Computed values

carbon dioxide phase III, under an applied pressure of 6 GPa by HSE06+D3 → electron effective mass 1.15 m_0
Hf$_4$Ba$_5$O$_{13}$ (space group I4/mmm), -2% uniaxial strain parallel to [001] by r²SCAN → electron effective mass 0.51 m_0
BeCdMg$_4$S$_6$ (space group P2/m) by SCAN → electron effective mass 0.33 m_0
NbSc$_2$SbO$_8$ (space group Cmmm) by GGA-PBEsol → electron effective mass 0.70 m_0
Be3CdHg3S7 (space group R3m) by r²SCAN → electron effective mass 0.16 m_0
Pb$_5$SSe$_2$Te$_2$ (space group R3m) by r²SCAN (remark: doubtful) → electron effective mass 0.20 m_0
CSe$_2$ (carbon diselenide) (space group P4$_2$/mnm) by HSE06+D3 → electron effective mass 1.22 m_0
Bi$_2$AcLi$_2$Ag (space group P$\bar{3}$m1) by r²SCAN → electron effective mass 0.26 m_0